Simulation summary

compound; functional; remark; d-band centre of top-layer Cu with respect to EF [eV]
In-alloyed Cu(100), with a top-layer In fraction of 0.25; r2SCAN+rVV10; the added element's arrangement is assumed; -2.74